First-principles data

gas-phase reaction CH2CNCCH → CH2CN + CHC by a collision-limit estimate on CCSD(T)//PBE0-D3(BJ) with Lindemann falloff (remark: not checked against measurements) → log10 of an upper bound on the rate constant in s⁻¹ (300 °C, in 100 Pa of N2) -12.8
the gas-phase reaction Ni(CH2CHCH2)Cp → NiHCp + CH2CCH2 by transition-state theory on ωB97M(2)//PBE0-D3(BJ) with Lindemann falloff (remark: the same calculation in ωB97M-V missed its lab check on main-group rates; the saddle lies below the separated products; far from the other functionals; a bond opens before this saddle, over an unknown barrier; the products need a change of spin) → log10 of an upper bound on the rate constant in s⁻¹ (300 °C, in 100 Pa of N2) -14.9
gas-phase reaction CH2CNCCH → CHCNC + CH2 by a collision-limit estimate on ωB97M-V//PBE0-D3(BJ) with Lindemann falloff (remark: not checked against measurements; the products need a change of spin) → log10 of an upper bound on the rate constant in s⁻¹ (300 °C, in 100 Pa of N2) -18.8
gas-phase reaction AlH2(Me-amd) → AlH2 + Me-amd, Me-amd: N,N'-dimethylacetamidinate by a collision-limit estimate on CCSD(T)//PBE0-D3(BJ) with Lindemann falloff (remark: not checked against measurements; the program warned about an electronic state) → log10 of an upper bound on the rate constant in s⁻¹ (300 °C, in 100 Pa of N2) -26.4